r2SCAN+U gives Ag2CrO2(PO4) in C2/m, monoclinic a nearest-neighbour bond length d(P–O) of 1.53 angstrom, a nearest-neighbour bond length d(Cr–O) of 1.59 angstrom and a nearest-neighbour bond length d(Ag–O) of 2.21 angstrom.
r2SCAN predicts that Y5Ga2Sn in I4/mcm, tetragonal has a smallest gallium–gallium separation d_min of 2.89 angstrom, a nearest-neighbour bond length d(Y–Ga) of 3.03 angstrom and a nearest-neighbour bond length d(Y–Sn) of 3.30 angstrom.
r2SCAN+U+rVV10 predicts that TlCuMn2Cl8 in P-3, trigonal has a nearest-neighbour bond length d(Mn–Cl) of 2.28 angstrom, a nearest-neighbour bond length d(Cu–Cl) of 2.36 angstrom and a nearest-neighbour bond length d(Tl–Cl) of 3.47 angstrom.
r2SCAN+rVV10 gives YCuSnTeSe2 in Cmcm a nearest-neighbour bond length d(Cu–Se) of 2.45 angstrom, a nearest-neighbour bond length d(Cu–Te) of 2.65 angstrom, a nearest-neighbour bond length d(Y–Se) of 2.86 angstrom and a nearest-neighbour bond length d(Sn–Se) of 3.04 angstrom.
r2SCAN gives NbNi14Sn in P4/mmm a smallest nickel–nickel separation d_min of 2.44 angstrom, a nearest-neighbour bond length d(Nb–Ni) of 2.54 angstrom and a nearest-neighbour bond length d(Ni–Sn) of 2.54 angstrom.
r2SCAN+U gives TlBi2NiO6 in R3, rhombohedral a nearest-neighbour bond length d(Ni–O) of 2.08 angstrom, a nearest-neighbour bond length d(Tl–O) of 2.20 angstrom and a nearest-neighbour bond length d(Bi–O) of 2.24 angstrom.
r2SCAN gives LuTiO3Br in C2/m a nearest-neighbour bond length d(Ti–O) of 1.84 angstrom, a nearest-neighbour bond length d(Lu–O) of 2.13 angstrom and a nearest-neighbour bond length d(Lu–Br) of 2.98 angstrom.
r2SCAN predicts that NbNi4Rh in F-43m, cubic has a smallest nickel–nickel separation d_min of 2.32 angstrom, a nearest-neighbour bond length d(Nb–Ni) of 2.74 angstrom and a nearest-neighbour bond length d(Ni–Rh) of 2.74 angstrom.
r2SCAN gives Zr2AuIn in I4/mmm, tetragonal a nearest-neighbour bond length d(Zr–Au) of 3.07 angstrom and a nearest-neighbour bond length d(Zr–In) of 3.07 angstrom.
r2SCAN gives VRh8Pt2 in P-1, triclinic a nearest-neighbour bond length d(V–Pt) of 2.65 angstrom, a nearest-neighbour bond length d(Rh–Pt) of 2.66 angstrom, a smallest rhodium–rhodium separation d_min of 2.67 angstrom and a nearest-neighbour bond length d(V–Rh) of 2.68 angstrom.
r2SCAN gives Ag2RhIn in P4/mmm a smallest silver–silver separation d_min of 2.78 angstrom and a nearest-neighbour bond length d(Rh–In) of 2.78 angstrom.
r2SCAN gives LaAu2InSn in P4/nmm, tetragonal a nearest-neighbour bond length d(Au–Sn) of 2.63 angstrom, a nearest-neighbour bond length d(Au–In) of 2.77 angstrom and a nearest-neighbour bond length d(La–Sn) of 3.47 angstrom.